DFT results

Crystal  Space group  System  Method  Remark  Result
the reaction ScCp2Cl* → Sc(cyclo[CCHCHCHCH])CpCl* + H* on Al/Sc-terminated Al3Sc(111) precovered with 10.3 H per nm²  -  2.03 nm² cell  harmonic transition-state theory on r2SCAN+rVV10//rev-vdW-DF2  the same calculation in rev-vdW-DF2 missed its lab check on clean surfaces' barriers; may be too fast, as any rise to the separated fragments isn't counted  log10 of the rate constant of the forward reaction in s⁻¹ at 200 °C 0.5; log10 of the rate constant of the forward reaction in s⁻¹ at 300 °C 2.6; log10 of the rate constant of the forward reaction in s⁻¹ at 400 °C 4.0
amorphous form of In2O3  -  O atom (bonded to 3 In at 2.09 to 2.19 Å), melt-quench model no. 5, without defects  r2SCAN with semicore states  such values missed their lab check; a learned potential made the glass  ¹⁷O quadrupolar coupling constant C_Q 4.65 MHz
clean (101) face of TiO2 in the anatase structure  -  C atom (bonded to 3 F and C; one of 2 alike) of intact adsorbed hexafluoroacetylacetone (enol), coverage 0.86 × 10¹⁴ cm⁻²  PBEsol ΔSCF on r2SCAN+rVV10 geometries  not checked against measurements; at best metastable, as a reacted form is lower  C 1s binding energy shift referenced to gas-phase 1,1,1,5,5,5-hexafluoro-2,4-pentanedione (C bonded to 3 F and C), mean over 2 such atoms -1.41 eV
Y/Mo co-substituted Pca2₁ ZrO2 (Y on 6.25% of cation sites, Mo on 3.12% of cation sites)  -  stress-free, one Zr29Y2MoO64 SQS, monodomain, 1 = long axis, 3 = polarization direction with fluorite as the nonpolar reference  r2SCAN+rVV10  not checked against measurements  elastic modulus C11 340 GPa; elastic modulus C22 367 GPa; elastic modulus C33 359 GPa; elastic modulus C23 118 GPa; elastic modulus C13 99 GPa; elastic modulus C12 129 GPa
chlorine-terminated (101) surface of α-cristobalite SiO2 with 4.9 Cl atoms/nm²  -  C atom (in CH3; bonded to 3 H, and to Si of the surface) of reacted AlMe2Cl (split into CH3AlCl2 (with Cl from the slab, on Cl) and CH3 (on Si)), coverage 0.61 × 10¹⁴ cm⁻²  r2SCAN+rVV10  other products may be lower  bonded C–H distance 1.09 Å; carbon–silicon bond distance to the surface 1.83 Å; z − z(top heavy atom of the adsorbate-free surface) -0.6 Å
Si0.5Ge0.5(100)-(2×1), with one F on each dimer atom  -  etch step (*Si)SiF3 + F(g) → *Si• + SiF4(g) (F• breaking the last Si-Si back bond; once the site has reacted with 2 F2), at a site where one Si atom starts bonded to F at 1.56, F at 1.58, F at 1.59, Si at 2.34 Å, 1.22 nm² cell  RPBE//r2SCAN+rVV10  not checked against measurements; its electronic state is in doubt; one random arrangement of the alloy  reaction energy from the separated reactants to the adsorbed products, before desorption -4.68 eV; E_des of the gaseous product -0.26 eV
ordered Hf0.5Zr0.5O2  Pc  N(O)–Ta(Hf) complex, polar o-phase, alternating Hf/Zr (001) layers, q = +2, 3-coordinate O site, defect point group C1  HSE06 at r2SCAN's lattice  -  nitrogen–oxygen bond distance in the defect center 1.503 Å
Ru(cymene)(chd) adsorbed on Ru(10-15) precovered with 5.9 NH per nm²  -  1.69 nm² cell, chd: 1,3-cyclohexadiene, cymene: p-cymene  rev-vdW-DF2  the layer rearranges into a higher form than its reference, and a lower one may exist; an adsorbate's ring lies on the surface, and has nearly left its metal; an adsorbed state may be short-lived; the search may have missed a lower arrangement of the layer  shortest bond between an Ru atom of the adsorbate and an Ru atom of the surface 2.48 Å; nearest-neighbour C_ads–Ru_surf distance 2.13 Å; r_max(C–C), adsorbate-internal bonds 1.54 Å; length of the longest Ru-C bond within the adsorbed species 2.31 Å
β-Si3N4(0001) at a coverage of 6.0 F nm⁻² plus 6.0 NH nm⁻²  -  ligand transfer F* + AlCl2(CH3) → Cl* + AlFCl(CH3), which hands Cl to a top Si atom (originally bonded to 3 N and 1 F), simulation cell with a 1.50 nm² cross-section parallel to the surface  rev-vdW-DF2//r2SCAN+rVV10  not checked against measurements  adsorption energy of the unreacted molecule (negative = exothermic) -0.76 eV; net reaction energy including product desorption, relative to the separated reactants 0.33 eV; reaction energy from the separated reactants to the adsorbed products, before desorption -0.47 eV; E_des of the gaseous product 0.80 eV
hydroxylated α-Al2O3(0001) surface with 15.3 bridging OH groups per nm²  -  Cl atom (in ClZr; bonded to Zr) of the adsorbed product of the step O-H* + (O)2ZrCl2* → (O)3ZrCl* + HCl (earlier: ZrCl4 binds at O-H and loses Cl as HCl, then the grafted group loses Cl as HCl to another O-H), coverage 0.73 × 10¹⁴ cm⁻²  r2SCAN+rVV10  the product may have lower forms  bonded Cl–Zr distance 2.43 Å; z − z(top heavy atom of the adsorbate-free surface) 3.3 Å
monoclinic ZrO2  P21/c  Sr on Zr's site next to a vacancy of O, charge -2, on the O site with 3 Zr at 2.05 to 2.16 Å  r²SCAN  the vacancy's electrons may be shared out unevenly  O Bader charge averaged over 2 atoms located 3.1 Å from the center of the defect -1.33 e; O Bader charge averaged over 2 atoms located 3.3 Å from the center of the defect -1.36 e; Bader effective charge of an individual O atom at a distance of 3.4 Å from the defect center -1.35 e; Bader effective charge of an individual O atom at a distance of 3.5 Å from the defect center -1.39 e; Bader effective charge of an individual Zr atom at a distance of 3.8 Å from the defect center 2.65 e; Bader effective charge of an individual O atom at a distance of 3.9 Å from the defect center -1.37 e
amorphous form of InGaZnO4  -  In atom (bonded to 5 O and 1 H; to 6 O without the defect; 1.83 Å from the defect) at an O vacancy holding one H (charge -1; as H on metal; the missing O was bonded to 3 In and 1 Zn; nearest metals In at 2.1 Å, In at 2.1 Å, In at 2.4 Å, Zn at 2.4 Å and Zn at 3.0 Å)  HSE06 on r2SCAN geometries  such values missed their lab check, which had only other elements; a learned potential made the glass; it may ionize in a larger cell; metals trap two of the electrons, and in HSE06 such forms are almost never as stable as charge +1  QCC C_Q for In-115 -295 MHz
4H-carborundum  P6_3mc  B(C)–Ge(Si) complex, 4H polytype, q = +1, S = 1, Si(h) and C(k) sites, near-C1  r2SCAN on HSE06 geometries  such values missed their lab check; the ground state is unsure; not corrected for spin contamination; values under 150 MHz may be the supercell's  spin-spin contribution to the zero-field splitting D 2356 MHz; absolute value of the rhombic ZFS parameter E (spin-spin part) 20 MHz
disilicon dinitride oxide  Cmc2_1  Bi(Si), total magnetization (μB): 0 for q = -1, 1 for q = -2  HSE06 + one-dimensional multiphonon theory  it has rearranged away from the named sites; one charge is never the lowest (negative U); such values missed their lab check badly, and real capture can be far faster  σn (direct multiphonon, 300 K, q = -1) 3.8e-21 cm²; σn (direct multiphonon, 150 K, q = -1) 4.5e-23 cm²; σn (direct multiphonon, 450 K, q = -1) 2.6e-20 cm²; direct multiphonon rate coefficient for electron capture at T = 300 K into the defect with initial charge q = -1 6.6e-14 cm³/s; apparent activation energy for thermally activated electron capture, from σn(T) near 300 K, capture at charge -1 0.14 eV
the reaction CC(O)CHC(O)O* → OC(O)CHCO* + C* on Rh(100)  -  -  optB88-vdW//rev-vdW-DF2  not checked against measurements  energy of reaction with all species adsorbed separately -0.91 eV
argutite (germanium(IV) oxide)  -  Cr(Ge), charge 0, spin 1, about D2h symmetry, nucleus: O with 2 Ge at 1.87 to 1.91 Å and 1 Cr at 1.89 Å, 1.89 Å from the atom with the most spin, mean of 4 alike  r2SCAN on HSE06 geometries  -  nuclear quadrupole coupling constant of ¹⁷O 6.04 MHz; spin density integrated over the atom's Voronoi cell 0.011 electrons